Computed values

We ran PBE0-D3(BJ)/SMD//B3LYP-D4 on the aqueous cleavage of the B-O bond of B(OH)2-OSi(OH)3 (a cluster model of borosilicate glass) by F⁻ (1 further explicit water, etchant at 1 mol/L, an alternative to the lowest path found, associative path) (remark: this method missed its lab check; with so few waters the barrier may be far off) and found that its Gibbs free energy barrier at 25 °C (largest rise from the reactants or any preceding minimum) is 85.2 kJ/mol.
We ran DFT (r2SCAN) on the Ti_{Hf}-Sn_{Hf} complex in monoclinic HfO2 (charge 0) (remark: such values missed their lab check) and found that its O 1s binding energy shift relative to defect-free bulk in the initial-state approximation (single atom 1.2 Å from the defect centre) is 0.28 eV, its O 1s binding energy shift relative to defect-free bulk in the initial-state approximation (single atom 1.3 Å from the defect centre) is 0.22 eV, its O 1s binding energy shift relative to defect-free bulk in the initial-state approximation (single atom 2.4 Å from the defect centre) is 0.38 eV, its initial-state E_B(defective) − E_B(pristine) for O 1s, averaged over 2 atoms 2.6 Å from the defect center is 0.15 eV, its O 1s binding energy shift relative to defect-free bulk in the initial-state approximation (single atom 2.7 Å from the defect centre) is -0.16 eV and its O 1s binding energy shift relative to defect-free bulk in the initial-state approximation (single atom 3.0 Å from the defect centre) is 0.03 eV.
We ran r2SCAN+rVV10 on Zr(NMe2)4 adsorbed on Si0.5Ge0.5(100)-(2×1), with one Cl on each dimer atom (coverage 0.82 per nm², intact) (remark: the gap nearly closes, so it's sensitive to the cell and method; one random arrangement of the alloy; at best metastable, as a reacted form is lower in r2SCAN+rVV10) and found that its q_ads (Bader, net) is 0.07 e and its vacuum level shift ΔE_vac due to adsorption is -0.23 eV.
We ran LAK on r2SCAN geometries on an O atom (bonded to 2 Ga and 1 Zn; 3.55 Å from the defect) at an O vacancy holding one H (charge -1; as H on metal; the missing O was bonded to 3 Ga; nearest metals Ga at 1.5 Å, Ga at 1.5 Å, Ga at 1.8 Å, Ga at 3.3 Å and Ga at 3.5 Å) in amorphous GaZnO_x (Ga/Zn = 5/1) (remark: such values missed their lab check; a learned potential made the glass; metals trap two of the electrons) and found that its ¹⁷O quadrupole coupling constant (C_Q) is 5.89 MHz.
When vanadium at the Ga position in GaSb-I (in its lowest form at each charge) is calculated with DD-r2SCAN (remark: not checked against measurements), the one third of the trace of the isotropic elastic dipole tensor, Tr(P)/3, in the 0 charge state (positive if the defect expands the lattice) is 1.1 eV.
When Au on Si's site next to C on Si's site in diamond cubic Si [Fd-3m] (in its lowest form at each charge) is calculated with hybrid DFT (HSE06), the change in defect formation energy at -1.5% volumetric strain under hydrostatic deformation, charge state 0 is -208 meV, the change in defect formation energy at +1.5% volumetric strain under hydrostatic deformation, charge state 0 is 198 meV, the change in defect formation energy at -2% biaxial strain in the (001) plane, most favorable orientation, charge state 0 is -516 meV, the change in defect formation energy at +2% biaxial strain in the (001) plane, most favorable orientation, charge state 0 is 190 meV, the E_form(ε = -1%) − E_form(ε = 0), uniaxial σ ∥ [110], q = 0, lowest-energy orientation is -196 meV and the E_form(ε = +1%) − E_form(ε = 0), uniaxial σ ∥ [110], q = 0, lowest-energy orientation is 15 meV.
We ran DFT (r2SCAN) on the point defect Rh_{Ga} in cubic GaP (net spin 0 μB at charge +2 and 1 μB at charge +1) (remark: one charge would lose its carrier to a band) and found that its mass-weighted atomic displacement between the relaxed +2 and +1 charge states is 1.92 amu^½ Å and its maximum atomic displacement between charge states +2 and +1 is 0.12 Å.
When vanadium (V, which isn't a vacancy) on Si's site next to interstitial H in 4H-SiC [P63mc] (on the quasi-cubic site of Si, net spin 1 μB at charge -1 and 2 μB at charge -2) is calculated with DFT (r2SCAN), the mass-weighted atomic displacement between the relaxed -1 and -2 charge states is 0.58 amu^½ Å and the maximum atomic displacement between charge states -1 and -2 is 0.06 Å.
When surface-bound SiH on the mixed Si/Ti-terminated (0001) plane of Ti5Si3 (1.44 nm² cell) is calculated with r2SCAN+rVV10//rev-vdW-DF2 (remark: not checked against measurements; run without spin, with rev-vdW-DF2's change with spin added), the mean reaction energy per adsorbate for forming the adlayer from SiH4(g) and H2(g), at 2.8 nm⁻² is -0.74 eV, the mean reaction energy per adsorbate for forming the adlayer from SiH4(g) and H2(g), at 6.9 nm⁻² is -0.79 eV, the mean reaction energy per adsorbate for forming the adlayer from SiH4(g) and H2(g), at 8.3 nm⁻² is -0.65 eV, the mean reaction energy per adsorbate for forming the adlayer from SiH4(g) and H2(g), at 11.1 nm⁻² is -0.48 eV, the mean reaction energy per adsorbate for forming the adlayer from SiH4(g) and H2(g), at 12.5 nm⁻² is -0.43 eV and the mean reaction energy per adsorbate for forming the adlayer from SiH4(g) and H2(g), at 14.6 nm⁻² is -0.37 eV.
We ran DFT (r2SCAN) on an O atom (bonded to 2 In and 2 Ga; 3.66 Å from the defect) at an O vacancy holding one H (charge +1; as H on metal; the missing O was bonded to 2 In and 2 Ga; nearest metals Ga at 1.6 Å, In at 2.2 Å, In at 2.3 Å, Ga at 2.6 Å and Ga at 3.6 Å) in amorphous InGaO_x (In/Ga = 1/1) (remark: such values missed their lab check; a learned potential made the glass) and found that its ¹⁷O quadrupole coupling constant (C_Q) is -2.33 MHz and its η_Q is 0.47.
We ran r2SCAN on HSE06 geometries on Al on Zr's site next to interstitial H in HfZrO4 [Pc] (polar orthorhombic phase, Hf and Zr in alternate (001) planes, charge -1, spin 1/2, about C1 symmetry, nucleus: H with 1 O at 0.98 Å and 1 Hf at 2.40 Å, part of the defect, 2.73 Å from the atom with the most spin) (remark: this charge is never the stable one) and found that its A_iso(¹H) is 18.4 MHz, its ¹H anisotropic hyperfine constant b (A∥ = a + 2b) is 1.86 MHz and its spin density integrated over the atom's Voronoi cell is 0.009 electrons.
When Cu(cyclo[CCHCHCHCH]) adsorbed on Cu(111) is calculated with rev-vdW-DF2 (remark: an adsorbate's ring lies on the surface, and has nearly left its metal), the shortest copper-copper bond from adsorbate to surface is 2.40 Å, the shortest C–Cu bond length between adsorbate and surface is 2.13 Å, the internal Cu-C bond length of the adsorbate is 1.91 Å and the d_max(C-C) within the adsorbate is 1.45 Å.
We ran DFT-PBEsol on the band of the antisymmetric W-O stretch of O bonded to Mo and three W (one mode per cell) at the reacting site after the step MoO2Cl* → MoO2* + Cl* (earlier: MoO2Cl2 dissociates at its bond to Cl) on bare tungsten (110) substrate (1.1 nm² cell) (remark: such values missed their lab check in r2SCAN+rVV10; other bonds also changed, which the equation doesn't show; the product may have lower forms) and found that its harmonic vibrational frequency is 341 cm⁻¹.
We ran HSE06 on r2SCAN geometries on an In atom (bonded to 5 O; 2.74 Å from the defect) at interstitial H (charge +1; as a hydroxyl; nearest metals Zn at 2.5 Å, Zn at 2.5 Å, In at 2.7 Å, In at 3.0 Å and In at 3.0 Å) in amorphous InZnO_x (In/Zn = 1/1) (remark: such values missed their lab check, which had only other elements; a learned potential made the glass) and found that its ¹¹⁵In nuclear quadrupole coupling constant (C_Q) is 278 MHz.
When the point defect B_{S} in triclinic ordered GeSe0.75S0.25 [P-1] (an ordered alloy) is calculated with DD-RSH-CAM (remark: a charge may not be stable), the E(+1/+3) - E_VBM is 0.08 eV and the E_CBM - E(+1/+3) is 1.33 eV.
We ran r2SCAN-D4//ωB97X-D3(BJ) on the gas-phase dissociative electron attachment e⁻ + P(NEtMe)2(OH) → P(NEtMe)2 + OH⁻ (remark: not checked against measurements) and found that its thermochemical threshold at 0 K is 2.33 eV.
When the protolysis MoO2I2 + CH3CH(CH3)OH → MoO2(CH3CH(CH3)O)I + HI (gas phase) is calculated with PW6B95-D3(BJ)//ωB97X-D3(BJ) (remark: the same calculation in ωB97M-V missed its lab check on activation energies), the ΔH‡(298 K) relative to separated reactants on the singlet surface is 33.8 kJ/mol.
When an O atom (neighbours Zn at 2.01 Å (which has 4 O), In at 2.04 Å (6 O), Zn at 2.07 Å (4 O), In at 2.11 Å (6 O)) in amorphous InZnO_x (In/Zn = 5/1) (defect-free, quenched sample 6, 1 eV broadening, energy scale calibrated to ZnO's measured peak) is calculated with r2SCAN with half a core hole (remark: such values missed their lab check; a learned potential made the glass), the oxygen K-edge photoabsorption onset (defined by σ reaching 0.25 Mb) is 531.82 eV, the centre of gravity of the oxygen K-edge X-ray absorption spectrum over 528–548 eV is 538.70 eV, the position of the 1st of 2 absorption peaks at the O K edge is 533.5 eV and the photon energy of O K-edge absorption peak 2 of 2 is 539.2 eV.
We ran LAK on r2SCAN geometries on an O atom (bonded to 4 Zn; 3.75 Å from the defect) at interstitial H (charge -1; as H on metal; nearest metals Zn at 1.8 Å, Zn at 1.8 Å, Zn at 2.6 Å, Zn at 2.8 Å and Zn at 2.8 Å) in amorphous GaZnO_x (Ga/Zn = 1/5) (remark: such values missed their lab check; a learned potential made the glass; usually not the lowest form at this charge; the sign means little, as η is near 1) and found that its ¹⁷O quadrupole coupling constant (C_Q) is -1.19 MHz.
When Ta solute in orthorhombic RhSi [Pnma] (rich limits set by the pure elements or spontaneous vacancies, ignoring other compounds) is calculated with RPBE on r2SCAN geometries (remark: the same calculation in r2SCAN missed its lab check; may not be converged with the cell's size; this route is in doubt), the Rh-rich equilibrium activation enthalpy of diffusion via V_Rh, with its most stable site as the zero of energy is 6.44 eV and the equilibrium E_a for Rh-vacancy-assisted diffusion from the ground-state site, Si-rich is 3.45 eV.
We ran LAK on r2SCAN geometries on an H atom (neighbours Ga at 1.63 Å (which has 5 O), Zn at 2.19 Å (4 O); nearest O at 2.50 and 2.51 Å) at interstitial H (charge -1; as H on metal; nearest metals Ga at 1.6 Å, Zn at 2.2 Å, Ga at 2.5 Å, Zn at 2.9 Å and Zn at 3.0 Å) in amorphous GaZnO_x (Ga/Zn = 1/1) (remark: such values missed their lab check, which had only other elements; a learned potential made the glass; usually not the lowest form at this charge) and found that its ²H QCC (C_Q) is 0.059 MHz and its η_Q is 0.13.
We ran ωB97M-V/C-PCM//B3LYP-D4 on Si–Ge bond cleavage in SiH2(GeH3)-GeH3 (a cluster model of SiGe) by HF2⁻ in aqueous solution (1 further explicit water, etchant at 1 mol/L, associative path) (remark: this method missed its lab check; the change with temperature is unreliable; a lower path may exist; with so few waters the barrier may be far off; ωB97M-V's barriers for Ge and SiGe are far above those from measured etch rates) and found that its common logarithm of the transition-state theory (TST) rate per bond per second in 1 molar etchant at 80 °C is -2.6.
We ran HSE06 ΔSCF on r2SCAN+rVV10 geometries on a surface Ga atom (bonded to H and 3 O; 0.2 Å below the adsorbate-free surface's top heavy atom) beside reacted B2H6 (split into B2H5 (on O) and H (on Ga)) on bare β-Ga2O3(010) (coverage 0.73 per nm²) (remark: its lab check passed, but had no case like this; the surface is metastable, as it has a lower form; its calibration, in a metal, may not carry over; other products may be lower) and found that its BE(Ga 2p3/2) relative to E_vac of the surface prior to adsorption (single-line experimental calibration) is 1122.72 eV.
When an ordered monolayer of the amine C6H7N (R-NH2 → RNH2*, R = phenyl) on pristine (1-102) face of the α polymorph of Al2O3 is calculated with BEEF-vdW on rev-vdW-DF2 geometries (remark: this kind of calculation missed its lab check), the preferred areal density based on per-molecule energy (2.74 versus 4.11) is 2.74 molecules/nm².